DFT results

When the (131) surface plane of Hf5TaC6 (hafnium tantalum carbide) (space group C2/m) is calculated with DFT (r2SCAN), the specific surface energy is 1.8 J/m2.

We ran DFT (r2SCAN) on the (001) surface plane of Mg4Al3Cr4AsS16 (space group P2/m) and found that its specific surface energy is 0.6 J/m2.

We ran DFT (r2SCAN) on the (11-1) surface plane of ThTa2O7 (thorium tantalum oxide) (space group C2/m) and found that its specific surface energy is 1.0 J/m2.

We ran DFT (r2SCAN) on the (13-2) surface plane of intermetallic Mn2Fe3Al4 (space group C2/m) and found that its specific surface energy is 1.8 J/m2.

When the (112) surface plane of Ba8Sb4H2O (space group I4/mmm) is calculated with r2SCAN+rVV10, the specific surface energy is 0.6 J/m2.

When the (103) surface of LaZn3Si (space group I4mm) is calculated with DFT (r2SCAN), the specific surface energy is 1.2 J/m2.

We ran DFT (r2SCAN) on the (210) surface plane of Ge4Se3S (space group Pmn2_1) and found that its specific surface energy is 0.2 J/m2.

We ran r2SCAN+rVV10 on the (20-21) surface of Sc2InTe (space group P63/mmc) (remark: perhaps lowered by a distortion) and found that its specific surface energy is 0.8 J/m2.

We ran DFT (r2SCAN) on the (010) surface plane of intermetallic ScNiCu (space group Imma) (spin polarisation off) and found that its specific surface energy is 1.9 J/m2.

We ran DFT (r2SCAN) on the (120) surface plane of orthorhombic samarium aluminate and found that its specific surface energy is 1.8 J/m2.

When the (311) surface plane of calcium scandate (space group Fd-3m) is calculated with DFT (r2SCAN), the specific surface energy is 1.4 J/m2.

We ran r2SCAN+rVV10 on the (111) surface plane of RuIn3Al8Sb12 (ruthenium indium aluminum antimonide) (space group P1) (remark: may be polar) and found that its specific surface energy is 0.8 J/m2.

We ran DFT (r2SCAN) on the (001) surface of V2O(PO4) (space group I41/amd) and found that its specific surface energy is 1.2 J/m2.

When the (100) surface plane of intermetallic CaMgPb (space group Pnma) is calculated with r2SCAN+rVV10, the specific surface energy is 0.8 J/m2.

When the (010) surface plane of yttrium molybdate (space group Pba2) is calculated with DFT (r2SCAN), the specific surface energy is 0.7 J/m2.

When the (102) surface plane of Nb4ZnSi (niobium zinc silicide) (space group P4/mcc) is calculated with DFT (r2SCAN), the specific surface energy is 2.5 J/m2.

We ran r2SCAN+rVV10 on the (310) surface plane of spinel magnesium scandium sulfide and found that its specific surface energy is 0.9 J/m2.

When the (110) surface plane of intermetallic Hf2Rh3Cd (space group P4/mmm) is calculated with DFT (r2SCAN), the specific surface energy is 1.6 J/m2.

When the (110) surface plane of Ni2Mn3O8 (nickel manganese oxide) (space group Pmn2_1) is calculated with r2SCAN+U+rVV10, the specific surface energy is 1.8 J/m2.

We ran DFT (r2SCAN) on the (10-11) surface plane of Sc17B36Sb (space group R-3m) and found that its specific surface energy is 2.5 J/m2.

When the (201) surface plane of intermetallic Zr2Zn2In (space group P4/mbm) is calculated with DFT (r2SCAN), the specific surface energy is 1.6 J/m2.

When the (11-1) surface plane of Zr5N2 (zirconium nitride) (space group C2/c) is calculated with DFT (PBEsol), the specific surface energy is 2.1 J/m2.

When the (011) surface of Cr3(PO4)2 (space group P21/c) is calculated with r2SCAN+U, the specific surface energy is 0.7 J/m2.

When the (22-1) surface plane of Sr3La(CN2)2F5 (space group Cm) is calculated with r2SCAN+rVV10, the specific surface energy is 0.9 J/m2.